Calculated properties

When O_i at the Al3Sc(111)/w-AlN(000-1) (N-terminated) commensurate interface (most stable interstitial site, one solute atom per 1.16 nm², matched at 4:13 surface cells, rotated by 13.9°, AlN strained by 3.2% and 3.2%) is calculated with r2SCAN (remark: not checked against measurements; an idealized interface, with no sites tried inside the AlN), the segregation energy from an interstitial site in bulk Al3Sc (negative if bound) is -1.88 eV.
We ran r²SCAN-D4/SMD//B3LYP-D4 with no outer waters and a literature proton hydration energy on the half-cell reaction [TiF6]²⁻(aq) + e⁻ ⇌ [TiF6]³⁻(aq) (remark: the same calculation in ωB97M-V/SMD missed its lab check; the method's mean absolute error on like measurements is 0.26 V) and found that its standard reduction potential vs SHE is -2.33 V.
When Zr(C2H5)Br3 adsorbed on Al-terminated D023-ZrAl3(110) is calculated with rev-vdW-DF2, the shortest bond from adsorbate Zr to surface Al is 2.92 Å, the shortest bond from adsorbate Zr to surface Zr is 3.00 Å, the shortest bond from adsorbate Br to surface Al is 2.55 Å, the shortest bond from adsorbate C to surface Al is 2.21 Å, the longest Zr-Br bond length within the adsorbate is 2.73 Å and the Zr-C bond length within the adsorbate is 2.48 Å.
We ran HSE06 on r²SCAN+rVV10 geometries on Zn/Hf co-substituted wurtzite AlN with cation-site fractions of 8.33% Zn and 8.33% Hf (ε = +2% (biaxial), (0001) film, Al40Zn4Hf4N48 SQS supercell, collective wurtzite-to-wurtzite inversion via the layered-hexagonal geometry) (remark: not checked against measurements) and found that its switching barrier is 231.1 meV per formula unit.
When an O atom (bonded to 2 In and 2 Ga; 2.80 Å from the defect) at an O vacancy with one H 4.4 Å away (charge +1; as H on metal; the missing O was bonded to 1 In and 2 Ga; the metals nearest to the vacant site are Ga at 2.1 Å, Ga at 2.5 Å, In at 2.7 Å, In at 3.1 Å and Ga at 3.2 Å) in In-Ga-O in the amorphous phase (In:Ga at. ratio 2:1) is calculated with r2SCAN (remark: such values missed their lab check; a learned potential made the glass), the quadrupole coupling C_Q of ¹⁷O is -1.55 MHz and the field-gradient asymmetry η is 0.52.
We ran HSE06 (partly with r²SCAN force constants) + T-matrix and Boltzmann transport on the point defect Ba_Ga in β-Ga2O3 [C2/m] (1 × 10²⁰ defects per cm³ on tetrahedral gallium sites, each of charge -1, excluding scattering by free electrons and holes) (remark: the same calculation in r2SCAN missed its lab check on dopants that give free carriers; the defect's scattering is probably a little low) and found that its mean phonon-defect scattering rate from the force-constant change alone (1.5 THz) is 31 ns⁻¹, its mean phonon-defect scattering rate from the force-constant change alone (2 THz) is 250 ns⁻¹, its mean phonon-defect scattering rate from the force-constant change alone (3 THz) is 180 ns⁻¹, its mean phonon-defect scattering rate from the force-constant change alone (4 THz) is 170 ns⁻¹ and its mean phonon-defect scattering rate from the force-constant change alone (6 THz) is 120 ns⁻¹.
We ran PBEsol on Pca2₁ ZrO2 with 6.25% In on cation sites, compensated by vacancies on 1.56% of O sites ((111) layer under equibiaxial strain of 0%, one Zr30In2O63 special quasi-random cell, domain-wall-free polarization reversal through the tetragonal phase) (remark: the same calculation in r2SCAN+rVV10 missed its lab check; real films switch at far lower fields) and found that its intrinsic coercive field from the path's steepest slope (forward) is 8.0 MV/cm and its intrinsic coercive field from the path's steepest slope (backward) is 8.4 MV/cm.
We ran transition-state theory on r²SCAN+rVV10 on the reaction N-H* + Si(NCO)4 → N-Si(NCO)3* + HNCO (first ligand exchange) on β-Si3N4(0001) terminated with 6.0 NH2 and 6.0 NH groups per nm² (periodic cell with a 1.50 nm² cross section) (remark: this method missed its lab check on barriers) and found that its log10 of the rate of crossing the barrier in s⁻¹ (from the gas at 1 Torr, per free site, 100 °C) is 2.4, its log10 of the rate of crossing the barrier in s⁻¹ (from the gas at 1 Torr, per free site, 200 °C) is 1.2, its log10 of the rate of crossing the barrier in s⁻¹ (from the gas at 1 Torr, per free site, 300 °C) is 0.4, its log10 of the rate of crossing the barrier in s⁻¹ (from the gas at 1 Torr, per free site, 400 °C) is -0.1, its log10 of the rate constant of crossing the barrier in s⁻¹ (from the adsorbed state, 100 °C) is 9.6 and its log10 of the rate constant of crossing the barrier in s⁻¹ (from the adsorbed state, 200 °C) is 10.2.
We ran r2SCAN on an O atom (bonded to 3 Ga; to 2 Ga and 1 Zn without the defect; 3.19 Å from the defect) at an O vacancy holding two H (charge +2; as one H on metal and a hydroxyl; the missing O was bonded to 1 In and 2 Ga; nearest metals Ga at 1.9 Å, In at 1.9 Å, Ga at 3.1 Å, Ga at 3.2 Å and Ga at 3.6 Å) in a-InGaZnO (In:Ga:Zn = 2:3:1) (remark: such values missed their lab check; a learned potential made the glass; includes a lasting rearrangement of the glass; the sign means little, as η is near 1) and found that its quadrupole coupling C_Q of ¹⁷O is 3.90 MHz and its field-gradient asymmetry η is 0.93.
We ran RPBE//rev-vdW-DF2 on SiH4 on dmap-precovered Ni/Si-terminated NiSi(111) (1.9 dmap/nm²) (1.54 nm² cell, dmap: 1-dimethylamino-2-propoxide) (remark: the same calculation in rev-vdW-DF2 missed its lab check on clean surfaces; an adsorbed state may be short-lived; the layer has a lower arrangement that the search missed; the clean surface's cell may differ in width; it binds differently on the clean surface) and found that its change in adsorption energy from the clean surface (positive if weaker) is -0.05 eV.
We ran r²SCAN+rVV10 on r²SCAN geometries on one impact of a neutral 25 eV Br atom on fluorinated monoclinic HfO2(-111), with 18.3 F per nm² (incident along the normal, on a line that passes 1.14 Å from F 1.0 Å above the top and 1.30 Å from Hf 0.5 Å below the top, slab at 0 K, at the moment of the greatest force on the projectile) (remark: not checked against measurements; one trajectory, not a mean) and found that its potential energy (relative to the slab at rest and the projectile far away) is 11.17 eV.
We ran optB88-vdW//rev-vdW-DF2 on the dissociation of adsorbed SiH(CH3)3 to adsorbed Si(CH3)3 and H on Ir(111) with 3.1 preadsorbed acetylacetonate ligands per nm² (1.61 nm² cell, acac: acetylacetonate) (remark: the same calculation in rev-vdW-DF2 missed its lab check on clean surfaces' barriers; the layer has a lower arrangement that the search missed; the barrier may be too high, as the path starts above the reactants' lowest state; the layer rearranges into a higher form than its reference, and a lower one may exist; the search may have missed a lower arrangement of the layer) and found that its activation barrier from the adsorbed reactant is 1.25 eV and its energy of the transition state relative to the gas-phase reactant is 0.77 eV.
We ran r²SCAN ΔSCF on a Ta atom (bonded to 5 N at 2.05 to 2.18 Å; 2.2 Å from the defect's centre; in the electrode's outer plane) at an O vacancy (2.0 Å into the amorphous Al2O3 from the electrode's outer plane) in a stack of metal-insulator-metal stack (amorphous Al2O3, TaN(001) electrodes, O excess of 4.8 atoms/nm²) (remark: atoms' shifts narrowly missed their lab check; one small model of the interface; the stack has a lower, rebuilt form; includes a wider rearrangement of the stack) and found that its core-level Ta 4f binding-energy shift (relative to the same atom without the defect) is -0.28 eV.
We ran transition-state theory on rev-vdW-DF2//r²SCAN+rVV10 on the reaction O-SbBr2* + H2O → O-SbBr(OH)* + HBr (co-reactant's ligand exchange; following O-H* + SbBr3 → O-SbBr2* + HBr; the grafted Sb is bonded to one O of the surface) on α-cristobalite SiO2(101) with 4.9 Q3 silanols (single Si-OH) per nm² (1.63 nm² slab cell) (remark: r2SCAN+rVV10 missed its lab check on barriers; a barrierless path may exist; a lower path may exist; the products lie above the transition state) and found that its log10 of the rate of crossing the barrier in s⁻¹ (from the gas at 1 Torr, per free site, 100 °C) is -0.9, its log10 of the rate of crossing the barrier in s⁻¹ (from the gas at 1 Torr, per free site, 200 °C) is -0.5, its log10 of the rate of crossing the barrier in s⁻¹ (from the gas at 1 Torr, per free site, 300 °C) is -0.3, its log10 of the rate of crossing the barrier in s⁻¹ (from the gas at 1 Torr, per free site, 400 °C) is -0.1, its log10 of the rate constant of crossing the barrier in s⁻¹ (from the adsorbed state, 100 °C) is 2.2 and its log10 of the rate constant of crossing the barrier in s⁻¹ (from the adsorbed state, 200 °C) is 4.2.
When hexagonal ZnO (P63mc) with Hf substituting for 6.25% of the Zn atoms (2.6×10²¹ cm⁻³) (without spin-orbit coupling, r2SCAN cell size and shape kept as before doping, periodically spaced neutral dopants, local point group 3m) is calculated with LAK on r²SCAN geometries (remark: the same calculation in HSE06 missed its lab check; another form is close in energy, and other methods may prefer it), the calculated change in the band gap (undoped host with as many electrons in jellium) is -0.065 eV, the rise of the absorption edge (undoped host with as many electrons in jellium) is 2.681 eV, the optical effective mass (undoped host with as many electrons in jellium) is 0.695 m_e and the unscreened plasma energy (undoped host with as many electrons in jellium) is 3.24 eV.
We ran r²SCAN+rVV10 on the free-standing (110) film of zinc blende ZnO (F-43m) that is 10 cation layers thick (Miller indices referred to a 4.5 × 4.5 × 4.5 Å cell, 2×2 surface cell, 3 H2O adsorbed per 58 Å² cell on each surface) (remark: not checked against measurements) and found that its mean bond length of O bound to 3 cations (at the surface) is 1.95 Å, its mean Bader charge of O bound to 3 cations (at the surface) is -1.24 e, its mean bond length of OH bound to 2 cations (at the surface) is 2.06 Å, its mean Bader charge of OH bound to 2 cations (at the surface) is -0.68 e, its mean bond length of OH bound to 3 cations (at the surface) is 2.07 Å and its mean Bader charge of OH bound to 3 cations (at the surface) is -0.66 e.
When the S_C–V_Si pair in 4H-SiC (4H, q=0, S=1, C (h) / Si (h) pair, ≈Cs symmetry) is calculated with r²SCAN on HSE06 geometries, the net spin on all the C atoms is 1.91 electrons, the net spin on all the S atoms is 0.02 electrons and the net spin on all the Si atoms is 0.06 electrons.
We ran HSE06 on Bi on Ge's site next to a vacancy of Ge in diamond-cubic Ge [Fd-3m] (at the measured lattice, charge 0, spin 1/2, about Cs symmetry, nucleus: Ge with 3 Ge at 2.46 to 2.49 Å, 3.59 Å from the atom with the most spin) (remark: probably depends on the cell's size; sensitive to the k-mesh; rough, as it's sensitive to the k-mesh; the isotropic part lacks core polarization) and found that its principal ⁷³Ge hyperfine value (smallest in size) is 8.10 MHz, its principal ⁷³Ge hyperfine value (middle in size) is 8.39 MHz and its principal ⁷³Ge hyperfine value (largest in size) is 14.5 MHz.
When the point defect Zn_Zr in baddeleyite (ZrO2) (charge -1, spin 1/2, about C1 symmetry, nucleus: Zr with 7 O at 2.02 to 2.33 Å, 4.67 Å from the atom with the most spin) is calculated with DD-PBE0 on HSE06 geometries (remark: this charge is never the stable one; the isotropic part is numerically unsure by about 3 MHz; the isotropic part lacks core polarization), the isotropic ⁹¹Zr hyperfine coupling a is -7.48 MHz.
When an O atom (bonded to 2 Ga and 1 Zn at 1.85 to 2.02 Å) in Ga-Zn-O in the amorphous phase (Ga:Zn at. ratio 2:1) (pristine, quenched model 6) is calculated with r2SCAN (remark: such values missed their lab check; a learned potential made the glass), the quadrupole coupling C_Q of ¹⁷O is 5.31 MHz and the field-gradient asymmetry η is 0.69.
We ran LAK with a full core hole on r²SCAN geometries on an O atom (neighbours Zn at 1.92 Å (which has 3 O), Zn at 1.96 Å (4 O), Zn at 2.03 Å (3 O), In at 2.35 Å (5 O); 2.66 Å from the defect) at an O vacancy (charge 0; the missing O was bonded to 1 Ga and 3 Zn; nearest metals Zn at 1.4 Å, Ga at 1.6 Å, Zn at 2.4 Å, Zn at 2.6 Å and Zn at 3.3 Å) in a-InGaZnO (In:Ga:Zn = 1:3:6) (remark: such values missed their lab check; a learned potential made the glass; includes a lasting rearrangement of the glass) and found that its shift of the onset of the O K-edge absorption (relative to the same atom without the defect) is -0.27 eV and its shift of the centroid of the O K-edge absorption (relative to the same atom without the defect) is -0.07 eV.
When the reaction Sc(Me-amd)3* → Sc(CH3NC(CH3)NCH2)(Me-amd)2* + H* on Al/Sc-terminated Al3Sc(111) precovered with 10.3 Sc per nm² (2.03 nm² cell, Me-amd: N,N'-dimethylacetamidinate) is calculated with optB88-vdW//rev-vdW-DF2 (remark: the same calculation in rev-vdW-DF2 missed its lab check on clean surfaces' barriers; the barrier may be too high, as the path starts above the reactants' lowest state; the surface itself rearranges), the energy of the transition state relative to the gas-phase reactant is -6.63 eV.
When a surface Si atom (bonded to Si and 2 Ge, and to Cl of the adsorbate; 0.4 Å below the adsorbate-free surface's top heavy atom; one of 2 alike) beside reacted Cl2 (split into 2 × Cl (on Si)) on bare Si0.5Ge0.5(100), with buckled dimers (p(2×2)) (coverage 0.82 per nm²) is calculated with r²SCAN ΔSCF on r²SCAN+rVV10 geometries (remark: one random arrangement of the alloy; other products may be lower), the core-level Si 2p3/2 binding energy (from the vacuum level of the adsorbate-free surface, calibrated to one measured line) is 104.75 eV, the core-level Si 2p3/2 binding-energy shift (relative to the substrate's own line) is 0.54 eV, the initial-state part of the Si 2p3/2 shift (relative to the substrate's own line) is 0.38 eV and the final-state (screening) part of the Si 2p3/2 shift (relative to the substrate's own line) is 0.16 eV.
When the C_As–H_i pair in B3 AlAs (charge -2, C2v symmetry, local vibrational mode: the 13th highest of 14, mostly of atoms other than the defect's H and C, in a phonon gap) is calculated with r2SCAN (remark: its lab check passed, but had no case like this), the harmonic wavenumber is 246 cm-1 and the harmonic wavenumber (¹³C in place of ¹²C at the defect's C) is 245 cm-1.
When Cr on Al's site in YAG (Y3Al5O12) [Ia-3d] (on the 16a site with 6 O neighbours at a mean 1.92 Å, with the pure elements as reservoirs) is calculated with r²SCAN with HSE06 band edges (remark: not checked against measurements), the formation energy with Fermi level in mid gap is 2.20 eV and the most stable charge with Fermi level in mid gap is 0.00 e.
We ran binary-encounter-Bethe (BEB) theory on G0W0 levels//ωB97X-D3(BJ) on gaseous Cu(thd) (name: (2,2,6,6-tetramethyl-3,5-heptanedionato)copper) (remark: not checked against measurements) and found that its peak total electron-impact ionization cross section is 37.0 Å² and its electron energy at the peak of the ionization cross section is 80 eV.
We ran RPBE//rev-vdW-DF2 on the reaction Ru(C2H5)Cp(CO)2* → Ru(C2H5)Cp(CO)* + CO* on Ru(0001) precovered with 3.1 C2H5 per nm² (simulation cell of 1.59 nm² in the surface plane) (remark: the barrier may be too high, as the path starts above the reactants' lowest state; any barrier to entering the layer is left out) and found that its energy of the transition state relative to the gas-phase reactant is 0.68 eV.
We ran r2SCAN on a Ga atom (bonded to 5 O; to 4 O without the defect; 3.90 Å from the defect) at an O vacancy holding one H (charge +1; as H on metal; the missing O was bonded to 2 Ga and 1 Zn; nearest metals Ga at 1.8 Å, Zn at 2.0 Å, Ga at 2.8 Å, Zn at 3.3 Å and Ga at 3.5 Å) in amorphous In-Ga-Zn oxide (In:Ga:Zn = 1:3:2) (remark: such values missed their lab check; a learned potential made the glass; includes a lasting rearrangement of the glass) and found that its quadrupole coupling C_Q of ⁷¹Ga is -13.3 MHz and its field-gradient asymmetry η is 0.54.
We ran r²SCAN+rVV10 on a bilayer of GaSe-type GaInS2 (S-Ga-In-S from the bottom) on ZrS2 with its upper layer shifted 1/6 of the cell's long diagonal from AbC CbbC stacking (sites lettered bottom to top, anions in capitals, strained to a common lattice, AbC AccA at 1/3) (remark: not checked against measurements) and found that its energy relative to AbC AccA stacking is 44.91 meV per unit cell, its interlayer spacing between the facing atomic planes is 3.418 Å and its electrostatic potential step (vacuum above minus below) is -324.8 mV.
We ran G0W0@ωB97X-D3(BJ)//ωB97X-D3(BJ) on gaseous IrCl(PF3) (name: chloro(trifluorophosphine)iridium) (remark: not checked against measurements) and found that its binding energy of occupied level 19 (counted from the highest, with levels of like energy grouped) is 40.5 eV.
We ran r²SCAN+rVV10 on r²SCAN geometries on (110) cleavage through a layer of interstitial H in cubic Nb [Im-3m] (hydrogen sheet concentration 3.24/nm², equivalent to 1 in every 4 primitive planar cells, neutral supercell, split at an interlayer distance of 2.34 Å) and found that its change in the relaxed work of separation per H atom (its segregation energy from the crystal to the new surface, negative if it embrittles) is -0.52 eV and its relative change in the relaxed work of separation (from the pure crystal's) is -5.4 %.
We ran r²SCAN with HSE06 band edges on Mn on Al's site in YAl3N4 [Cm] (an ordered alloy, on the 2a site with 4 N neighbours at a mean 1.95 Å) (remark: such peaks were too low in GaN; this method missed its lab check on levels) and found that its emission peak if radiative (hole capture at charge -1) is 1.40 eV.